DFT results

When Cr_Ga in zincblende AsGa (charge 0, spin 3/2, about C3v symmetry, nucleus: As with 4 Ga at 2.45 to 2.46 Å, 6.18 Å from the atom with the most spin, mean of 6 alike) is calculated with PBEsol on HSE06 geometries (remark: rough, as it's sensitive to the k-mesh), the quadrupole coupling eQVzz/h of ⁷⁵As is -10.6 MHz.